First-principles data

Calculations on NaMgBr3 (space group P-6c2, no. 188) with r²SCAN+rVV10 yield an electron density-of-states effective mass of 0.32 m_e, an effective density of states in the conduction band at 300 K of 4.5e+18 cm⁻³, an energy of the next conduction band above the lowest one of 0.66 eV, a mh* of 2.9 m_e, an effective hole mass for density of states calculations of 4.8 m_e and an effective density of states at the valence band edge at 300 K of 2.7e+20 cm⁻³.
Calculations on Na3GeSe3 (space group P2_1/c, no. 14) with r²SCAN+rVV10 yield an electron density-of-states effective mass of 1.5 m_e, an effective density of states in the conduction band at 300 K of 4.8e+19 cm⁻³, an energy of the next conduction band above the lowest one of 0.19 eV, a mh* of 1.1 m_e, an effective hole mass for density of states calculations of 1.7 m_e and an effective density of states at the valence band edge at 300 K of 5.4e+19 cm⁻³.
Calculations on TlCuPSe3 (space group P2_1/c, no. 14) with r2SCAN yield an electron density-of-states effective mass of 1.1 m_e, an effective density of states in the conduction band at 300 K of 2.9e+19 cm⁻³, an energy of the next conduction band above the lowest one of 0.00 eV, a mh* of 2.5 m_e, an effective hole mass for density of states calculations of 5.1 m_e and an effective density of states at the valence band edge at 300 K of 2.9e+20 cm⁻³.
With r²SCAN+U+rVV10, we obtain for Sn3VBr8 (space group R-3m, no. 166) an electron density-of-states effective mass of 1.5 m_e, an effective density of states in the conduction band at 300 K of 4.5e+19 cm⁻³, a separation between the lowest conduction band and the next one of the same spin of 0.25 eV, a mh* of 2.4 m_e, an effective hole mass for density of states calculations of 3.1 m_e and an effective density of states at the valence band edge at 300 K of 1.4e+20 cm⁻³.
Calculations on Ba(OH)F (space group Pmn2_1, no. 31) with r2SCAN yield an electron density-of-states effective mass of 0.51 m_e, an effective density of states in the conduction band at 300 K of 9e+18 cm⁻³, an energy of the next conduction band above the lowest one of 1.11 eV, a mh* of 12 m_e, an effective hole mass for density of states calculations of 15 m_e and an effective density of states at the valence band edge at 300 K of 1.4e+21 cm⁻³.
Calculations on K2Pt(NO2)4Cl2 (space group P2_1/c, no. 14) with r2SCAN yield an electron density-of-states effective mass of 2.4 m_e, an effective density of states in the conduction band at 300 K of 9.3e+19 cm⁻³, an energy of the next conduction band above the lowest one of 0.02 eV, a mh* of 3.7 m_e, an effective hole mass for density of states calculations of 3.5 m_e and an effective density of states at the valence band edge at 300 K of 1.6e+20 cm⁻³.
Calculations on CsAu2PSe4 (space group I222, no. 23) with r²SCAN+rVV10 yield an electron density-of-states effective mass of 1.3 m_e, an effective density of states in the conduction band at 300 K of 3.8e+19 cm⁻³, an energy of the next conduction band above the lowest one of 0.99 eV, a mh* of 0.68 m_e, an effective hole mass for density of states calculations of 0.83 m_e and an effective density of states at the valence band edge at 300 K of 1.9e+19 cm⁻³.
Calculations on Ag2CuRhCl6 (space group P1) with r²SCAN+rVV10 yield an electron density-of-states effective mass of 1.9 m_e, an effective density of states in the conduction band at 300 K of 6.8e+19 cm⁻³, an energy of the next conduction band above the lowest one of 0.40 eV, a mh* of 4.7 m_e, an effective hole mass for density of states calculations of 7.8 m_e and an effective density of states at the valence band edge at 300 K of 5.4e+20 cm⁻³.